Simulation summary

According to rev-vdW-DF2, IrOCp adsorbed on Ir(211) (remark: some starts fell apart, so it may be short-lived) has a nearest-neighbor distance from adsorbate Ir to surface Ir of 2.56 Å, a smallest bond length between C of the adsorbate and Ir of the surface of 2.21 Å, a smallest bond length between O of the adsorbate and Ir of the surface of 2.03 Å, a longest carbon-carbon bond length in the adsorbate of 1.49 Å, a d_Ir–C of the adsorbed species of 2.12 Å and a d_Ir–O of the adsorbed species of 1.89 Å.